Computed values

## CsRbGeCl4 (space group I4mm, No. 107), +1% uniaxial deformation along [110]
DFT-HSE06 results
computed direct band gap: 2.321 eV
elastic strain energy: 0.231 meV per atom
longitudinal stress in uniaxial tension (+) or compression (−): 0.217 GPa

## Sc2TiZnC (space group P4/mmm, No. 123)
DFT-r2SCAN results
DOS within ~0.2 eV of EF: 0.671 states/eV per atom

## Sr6ZrO8 (space group Fm-3m)
DFT-PBEsol results
remark: without LO-TO splitting
top zone-centre optical mode: 564 1/cm

## Ag2GaAlSe4 (space group I-4, No. 82)
DD-r2SCANH results
computed bandgap energy: 2.18 eV

## TaNi2Ga (space group Fm-3m)
DFT-r2SCAN results
DOS within ~0.2 eV of EF: 0.504 states/eV per atom
average Fermi velocity: 3.936 10⁵ m/s

## GaAsO4 (space group Cmmm, No. 65), constrained to the AlAsO4 lattice
DFT-HSE06 results
computed direct band gap: 3.577 eV

## SrPd2SiAs (space group I4mm, No. 107)
PET-OMAD-S (machine-learned potential) results
enthalpy of formation: -0.83 eV/atom

## Cd2Zn3SSe4 (space group R3m, No. 160)
DFT-r2SCAN results
remark: without LO-TO splitting
top zone-centre optical mode: 317 1/cm